Ti2MnRh2AuAl2 in P-4m2, no. 115 by r2SCAN+rVV10 -> electronic DOS in a window of about ±0.4 eV centered on the Fermi energy 0.360 states/eV per atom
Nb5Ru3 in P4/mmm, no. 123, neutral ruthenium monovacancy (site 1 of 2), supercell size: 32 atoms by DFT-PBEsol -> electronic DOS in a window of about ±0.4 eV centered on the Fermi energy 1.145 states/eV per atom
La2AsSe in Pmmn, no. 59, neutral arsenic monovacancy, supercell size: 32 atoms by DFT-r2SCAN -> electronic DOS in a window of about ±0.4 eV centered on the Fermi energy 0.480 states/eV per atom
VHf2TaC4 in R-3m, no. 166, neutral nitrogen interstitial, supercell size: 32 atoms by r2SCAN+SOC -> electronic DOS in a window of about ±0.4 eV centered on the Fermi energy 0.307 states/eV per atom
Y2NiGe3 in P6/mmm, no. 191, iron at the nickel position, substitution level 1/4 by DFT (LDA) -> electronic DOS in a window of about ±0.4 eV centered on the Fermi energy 0.487 states/eV per atom, spin polarisation in the vicinity of the Fermi level -13.54 %, maximum local spin moment 1.131 μB
WMo3S2Te6 in Pm, no. 6, neutral tellurium monovacancy (site 1 of 6), supercell size: 24 atoms by rVV10 -> electronic DOS in a window of about ±0.4 eV centered on the Fermi energy 0.462 states/eV per atom
Cs2TaBr2I4 in C2/m, no. 12, barium at the cesium position, substitution level 1/8 by DFT-PBEsol -> electronic DOS in a window of about ±0.4 eV centered on the Fermi energy 0.734 states/eV per atom
V5Ru6Si in Cmmm, no. 65, neutral vanadium monovacancy (next to 8 Ru and 6 V), supercell size: 36 atoms by DFT-r2SCAN -> electronic DOS in a window of about ±0.4 eV centered on the Fermi energy 0.870 states/eV per atom
Mo8P5 in Pm, no. 6 by DFT-PBEsol -> electronic DOS in a window of about ±0.4 eV centered on the Fermi energy 0.556 states/eV per atom
Hf2CoN2 in Fmmm, no. 69 by DFT-r2SCAN -> electronic DOS in a window of about ±0.4 eV centered on the Fermi energy 0.168 states/eV per atom, spin polarisation in the vicinity of the Fermi level 73.37 %, maximum local spin moment 1.054 μB
Sr2AgCu3As4 in P-4m2, no. 115 by r2SCAN+D3(BJ) -> electronic DOS in a window of about ±0.4 eV centered on the Fermi energy 0.320 states/eV per atom
MgScNb2N4 in P2/m, no. 10, neutral scandium monovacancy, supercell size: 32 atoms by DFT-PBEsol -> electronic DOS in a window of about ±0.4 eV centered on the Fermi energy 0.318 states/eV per atom